Calculated properties

crystal & space group & method & largest principal refractive index at 1310 nm \\
\hline
triclinic Li3Sc3Mo4S14 & P1 & r2SCAN with the gap of HSE06, with independent particles & 3.13 \\
triclinic Cu4Ga4Si7P12Se4 & P1 & r2SCAN with the gap of HSE06, with independent particles & 3.18 \\